Simulation summary

* MnNi14Sn in No. 123, neutral O interstitial defect, 32-atom cell, μi = μi(pure element): PBEsol defect formation enthalpy ΔHf 0.84 eV
* 3R-copper aluminum oxide, Ti replacing Al, 1 out of 16: r²SCAN+rVV10 total magnetization of the cell 1 μB
* RuNi3Si8 in No. 69, neutral Si vacancy (site 1 of 2), 24-atom simulation cell: MS-PBEl density of electronic states g(E) within roughly 0.4 eV on either side of the Fermi level 0.293 states/eV per atom
* Cu3Au-type TiPt3, Cu replacing Ti, 1 out of 8: optB88-vdW (remark: doubtful: it includes the strain energy of another functional's geometry) ΔE_sub 1.98 eV
* ZrTi3C2 in No. 164, P replacing C (next to 6 Ti), 1 out of 12: HSE06 density of electronic states g(E) within roughly 0.4 eV on either side of the Fermi level 0.465 states/eV per atom
* MgMn2F6 in No. 148, (10-11) slab, 9.2 Å thick: r²SCAN+rVV10 highest spin moment of any atom 4.330 μB
* Sc2ZrIn in No. 139, (100) slab, 10.9 Å thick: r2SCAN density of electronic states g(E) within roughly 0.2 eV on either side of the Fermi level 1.510 states/eV per atom
* SbVO4 in No. 88: r2SCAN formation energy from the elements -1.97 eV/atom
* BaMg2AuZn in No. 107, (100) slab, 9.0 Å thick: PBEsol E_vac − EF 3.21 eV
* MgCd2Te3 in No. 9, Ga replacing Cd (site 2 of 2), 1 out of 12: AM05 (remark: doubtful: it includes the strain energy of another functional's geometry) ΔE_sub 0.83 eV
* Ti3Pt in No. 223: HISS density of electronic states g(E) within roughly 0.4 eV on either side of the Fermi level 0.819 states/eV per atom
* vanadium (V) in No. 229, Li substitutional, 1 out of 32: PBEsol ΔE_sub 1.69 eV
* Ta3Nb2Au in No. 123, neutral Au vacancy, 24-atom simulation cell: r2SCAN mean outward displacement of first-shell atoms from the defect site -0.052 angstrom, maximum atomic displacement in the host lattice 0.102 angstrom
* Ni3Cu5In4 in No. 164: HSE06 calculated bandgap energy 0.00 eV
* PtPd3 in P-6m2, (11-20) surface, 5.5 Å film: HSE06 density of electronic states g(E) within roughly 0.2 eV on either side of the Fermi level 0.982 states/eV per atom
* Hf2Co4Ga3 in No. 12, (110) slab, 11.1 Å thick: r2SCAN (remark: doubtful) E_vac − EF 3.57 eV
* IrRhZnGa in No. 216, (110) slab, 4.2 Å thick: r2SCAN average nearest-neighbour interatomic distance 2.581 angstrom, slab thickness d between the centres of the outermost atoms 2.502 angstrom, shortest interatomic distance d_min 2.560 angstrom
* antifluorite magnesium germanide in No. 225, Ga replacing Mg, 1 out of 32: r²SCAN+D3(BJ) (remark: doubtful) total magnetization of the cell 0.001 μB, highest spin moment of any atom 0.000 μB
* NiSbAs in Pmn21: PBEsol bulk modulus 114 GPa
* Ba2CaSnSe4 in No. 10, In replacing Sn, 1 out of 4: MACE-MPA-0 (machine-learned potential) ΔE_sub 0.20 eV
* AuGa2 in I4/mmm, Sn substituting for Ga, under -1% of biaxial strain in the (001) plane, 1 in 16: rev-vdW-DF2 density of electronic states g(E) within roughly 0.4 eV on either side of the Fermi level 0.292 states/eV per atom
* Cs2BaCd2O4 in No. 12: SCAN+rVV10 (remark: doubtful) hole conductivity effective mass (directional harmonic mean) 1.975 m0
* Hf2CSn in R-3m, V substituting for Hf, 1 in 14: PBEsol ΔE_sub 1.18 eV
* YPd2Al3 in No. 191, neutral Pd vacancy, 54-atom cell, μi = μi(pure element): optB88-vdW (remark: doubtful: it includes the strain energy of another functional's geometry) defect formation enthalpy ΔHf 2.12 eV
* La3Zn2Al in No. 123, (110) slab, 5.2 Å thick: BEEF-vdW E_vac − EF 3.00 eV
* Nb6Mo5Mn in No. 71: PBEsol atomic volume 15.9 Å^3/atom
* WRu3Al2, thin film exposing the (110) face, around 8 Å thick, {110} surface in the parent cubic setting: LDA E_vac − EF 5.09 eV
* Ag2V4O11 in P-1, Zr substituting for V (site 2 of 2), 1 in 8: DD-r²SCANH total magnetization of the cell 1 μB, highest spin moment of any atom 0.514 μB
* TiNi2Sn in Fm-3m, Sb substituting for Sn, 1 in 8: r²SCAN+SOC density of electronic states g(E) within roughly 0.4 eV on either side of the Fermi level 0.582 states/eV per atom
* KH3Cu2P2O8F2 in No. 12, neutral O vacancy (site 1 of 3), 36-atom cell, μi = μi(pure element): PBEsol defect formation enthalpy ΔHf 2.88 eV
* Sc4SbS2 in P21/m, Se substituting for S, 1 in 8: PET-MAD-S 1.6 (machine-learned potential) ΔE_sub 0.79 eV
* Hf3S4Te2 in No. 156, neutral Hf vacancy (site 3 of 3), 36-atom cell, μi = μi(pure element): rev-vdW-DF2 (remark: doubtful: it includes the strain energy of another functional's geometry) defect formation enthalpy ΔHf 4.52 eV